DFT results

When the gas-phase dissociative ionization e⁻ + iBu → Me2C=CH2⁺ + H + 2 e⁻ (parent molecule: isobutyl radical) is calculated with B2GP-PLYP-D3(BJ)//ωB97X-D3(BJ) (remark: not checked against measurements), the minimum energy thermochemically required for the reaction at 0 K is 10.21 eV.

We ran r²SCAN+rVV10 on orthorhombic Pca21 HfO2 in which La atoms clustered next to one another take 12.5% of the metal sites and 3.12% of the O atoms are removed to balance the charge (stress-free, Hf28La4O62 cell) (remark: not checked against measurements; the polar phase is strongly distorted; uncertain, as one strain is very soft) and found that its B_H is 210 GPa and its shear modulus (Voigt–Reuss–Hill average) is 89 GPa.

We ran r²SCAN+rVV10 on rev-vdW-DF2 geometries on an ordered monolayer of the thiol C18H38S (R-SH → RS* + ½ H2, R = octadecyl) on (111) face of bare platinum (remark: not checked against measurements; a small difference, which magnifies errors) and found that its reaction energy per additional molecule as coverage goes from 3.75 to 4.28 nm⁻² (negative if favourable) is -2.7 eV and its reaction energy per additional molecule as coverage goes from 4.28 to 5.00 nm⁻² (negative if favourable) is -1.7 eV.

When the reaction Ru(EtCp)2 → C14H17Ru* + H* (by C-H scission; Ru(EtCp)2 = bis(ethylcyclopentadienyl)ruthenium) at a full inhibitor layer of ethanol (bound by EtOH → C2H5O* + ½ H2; 5.7 per nm²), less one molecule per cell, on bare ruthenium(0001) (1.57 nm² cell, gas at 10 Pa) is calculated with transition-state theory on rev-vdW-DF2//r²SCAN+rVV10 (remark: not checked against measurements; an unconfirmed saddle; the inhibitors move aside, over an unknown barrier; with estimated vibrations), the activation energy of the reaction from the adsorbed state, from the local Arrhenius slope at 250 °C is 0.83 eV, the decadic logarithm of the rate coefficient in s⁻¹ for reaction out of the adsorbed state at 250 °C is 4.9, the log10 of the backward rate constant (s⁻¹) at 250 °C is 9.8 and the log10 of the reaction probability at 250 °C is -8.6.

We ran optB88-vdW//PBE0-D3(BJ) on the gas-phase reaction CH3CH2CH3 → CH3CHCH3 + H (remark: not checked against measurements) and found that its ΔH_298K of reaction is 399.0 kJ/mol.

When the reaction SiH2Cl2(g) + Si2H6(g) → SiH3SiHCl2(g) + SiH4(g) is calculated with ωB97M-V//ωB97X-D3(BJ) (remark: not checked against measurements), the singlet TS enthalpy relative to isolated reactants (T = 298 K) is 248.4 kJ/mol.

When a Be interstitial defect in diamond cubic elemental silicon (net spin 1 μB at charge +1 and 0 μB at charge 0, in a metastable form at charge 0) is calculated with DD-r²SCAN, the trap level E_t − E_v (+/0) is 0.92 eV and the donor ionization energy (+/0) is 0.23 eV.

We ran harmonic transition-state theory on r²SCAN+rVV10//rev-vdW-DF2 on the bond scission of adsorbed PF3 that gives PF2* and F* on cobalt (0001) (remark: the same calculation in rev-vdW-DF2 missed its lab check on barriers) and found that its log10 of the forward rate coefficient in s⁻¹ at 200 °C is 1.4, its log10 of the forward rate coefficient in s⁻¹ at 300 °C is 3.4, its log10 of the forward rate coefficient in s⁻¹ at 400 °C is 4.8, its log10 of the site-normalized backward rate constant in s⁻¹ at unit coverages, 300 °C is 2.3 and its log10 of the reactive sticking probability at 300 °C is 0.0.

We ran r²SCAN with semicore states on an O atom (bonded to 2 In and 2 Zn at 1.95 to 2.19 Å) in amorphous In-Zn oxide (In:Zn = 5:1) (defect-free, quenched sample 2) (remark: such values missed their lab check; a learned potential made the glass) and found that its ¹⁷O quadrupole coupling constant (C_Q) is 2.26 MHz.

We ran HSE06 on a H interstitial defect complexed with O-site N in monoclinic zirconium(IV) oxide (charge +1, spin 1/2, on the O site with 3 Zr at a mean 2.09 Å, about C1 symmetry, nucleus: O with 3 Zr at 2.05 to 2.20 Å, 2.64 Å from the atom with the most spin) (remark: this charge is never the stable one; the sign means little, as η is near 1) and found that its ¹⁷O quadrupolar coupling constant C_Q is -1.32 MHz and its asymmetry parameter η is 0.99.

We ran r²SCAN molecular dynamics on the recoil ejection of O from the surface of α-cristobalite SiO2(101) with 4.9 Si-CH3 per nm² (kick along the outward normal to the O atom, which has 2 O-Si bonds to the surface and lies 2.45 Å below the highest atom, 1.63 nm² cell at 0 K) (remark: not checked against measurements; from the kinematics of one elastic head-on hit from behind, so not a sputtering threshold) and found that its minimum He ion energy needed to transfer the threshold recoil energy is 18.1 eV, its minimum Ne ion energy needed to transfer the threshold recoil energy is 11.8 eV, its minimum Ar ion energy needed to transfer the threshold recoil energy is 14.2 eV, its minimum Kr ion energy needed to transfer the threshold recoil energy is 21.6 eV, its minimum Xe ion energy needed to transfer the threshold recoil energy is 30.0 eV and its threshold incident electron energy E_th for knock-on ejection is 78.6 keV.

We ran ωB97M-V//ωB97X-D3(BJ) on formation of the O⁺ fragment ion from gaseous MoO2Br⁺ by neutral loss of MoOBr (remark: not checked against measurements) and found that its E_diss at 0 K is 10.52 eV.

When gaseous ZnEt2 (name: diethylzinc (DEZ)) is calculated with B2GP-PLYP-D3(BJ)//ωB97X-D3(BJ) (remark: not checked against measurements), the AIE is 8.09 eV.

We ran r²SCAN-D4//ωB97X-D3(BJ) on gaseous SeOF3 (name: trifluorooxoselenium) (remark: this method's mean absolute error is over its lab check's limit) and found that its EA_ad is 4.87 eV.

We ran rev-vdW-DF2//r²SCAN+rVV10 on the reaction Si(OH)(OtBu)3 → Si(OH)(OtBu)2* + OtBu* (Si(OH)(OtBu)3 = tris(tert-butoxy)(hydroxy)silane) on bare W(110) (1.13 nm² cell) (remark: r2SCAN+rVV10 missed its lab check on barriers; crowded by its periodic images; the adsorbed molecule has a nearly broken bond) and found that its activation barrier relative to the adsorbed state is 0.08 eV.

When HfCl4 adsorbed on a full inhibitor layer of aniline (bound by aniline → C6H6N* + ½ H2; 3.9 per nm²) on bare copper(100) (1.01 nm² cell) is calculated with rev-vdW-DF2//r²SCAN+rVV10 (remark: not checked against measurements), the molecular E_ads, negative for exothermic adsorption is -0.52 eV.

When an O atom (bonded to 2 In and 1 Zn at 1.97 to 2.16 Å) in low-density a-InGaZnO4 (ρ = 5.24 g/cm³) (defect-free, quenched sample 2) is calculated with LAK on r²SCAN geometries (remark: such values missed their lab check; a learned potential made the glass), the ¹⁷O quadrupole coupling constant (C_Q) is -5.64 MHz.

We ran r²SCAN+rVV10 on wurtzite GaN with Li on 12.5% of the cation sites and Nb on 12.5% of the cation sites (stress-free, one quasi-random Ga36Li6Nb6N48 cell) (remark: not checked against measurements) and found that its lattice constant a is 3.246 angstrom and its lattice parameter c is 5.093 angstrom.

We ran one-shot HSE06 on r²SCAN+rVV10 orbitals and geometries on an unsupported (112) thin film of I41/amd anatase TiO2 with a thickness of 6 metal-atom layers (at +2% biaxial strain, bare) (remark: this method missed its lab check; the k-mesh can miss a band edge) and found that its IP (bulk VBM, average of both sides) is 8.84 eV.

When the reaction Ti(N(CH3)2)2(Cp)* → Ti(N(CH3)2)2* + (Cp)* on Al-terminated Al3Ti(110) is calculated with harmonic transition-state theory on rev-vdW-DF2 (remark: this method missed its lab check on barriers; the saddle has no imaginary mode on a rigid slab; a much lower path may exist; DFT didn't follow the whole path), the log10 of the forward rate coefficient in s⁻¹ at 200 °C is -3.5, the log10 of the forward rate coefficient in s⁻¹ at 300 °C is -0.4, the log10 of the forward rate coefficient in s⁻¹ at 400 °C is 1.8 and the log10 of the site-normalized backward rate constant in s⁻¹ at unit coverages, 300 °C is 0.8.

We ran HSE06+rVV10 on r²SCAN+rVV10 geometries on single In atom on freestanding 1H-phase MoTe2 monolayer with two Te vacancies on opposite faces at nearest sites (remark: the same calculation in r2SCAN+rVV10 missed its lab check) and found that its E_bind at the most favourable binding site, free-atom reference, positive when bound is 3.53 eV and its energy at the most stable site relative to an adatom on the pristine sheet is -2.08 eV.

When an O atom (bonded to 4 In; 3.23 Å from the defect) at an O vacancy (charge +2; the missing O was bonded to 2 In, 1 Ga and 1 Zn; nearest metals Zn at 1.8 Å, Ga at 2.5 Å, In at 2.6 Å, In at 2.7 Å and Zn at 3.5 Å) in non-crystalline In–Ga–Zn oxide with [In]:[Ga]:[Zn] = 4:2:3 is calculated with LAK on r²SCAN geometries (remark: such values missed their lab check; a learned potential made the glass; the structure isn't a minimum in HSE06), the ¹⁷O quadrupole coupling constant (C_Q) is 1.26 MHz.

When the gas-phase reaction WF → W + F is calculated with a collision-limit estimate on ωB97M(2)//PBE0-D3(BJ) (remark: not checked against measurements; a ground state's spin is unsure), the upper bound on log10(k∞/s⁻¹) at 200 °C is -43.2, the upper bound on log10(k∞/s⁻¹) at 300 °C is -33.1 and the upper bound on log10(k∞/s⁻¹) at 400 °C is -26.0.

We ran PBEsol on tetragonal (P42/nmc) Hf0.5Zr0.5O2 with Bi on 12.5% of the cation sites and compensating vacancies on 3.12% of the O sites (stress-free, one quasi-random Hf14Zr14Bi4O62 cell) (remark: not checked against measurements; the tetragonal cell is distorted, and is tetragonal only on average) and found that its pseudocubic lattice parameter, shortest axis is 5.112 angstrom, its intermediate pseudocubic lattice parameter is 5.123 angstrom and its length of the longest pseudocubic cell edge is 5.206 angstrom.